First-principles data

Task: estimate the DFT-LDA result for Ca3Hf2ZrN6 (C2/m) (remark: doubtful: it includes the strain energy of another functional's geometry).
Answer: energy of mixing from CaHfN2 and CaZrN2 in the R-3m structure 0.823 meV/atom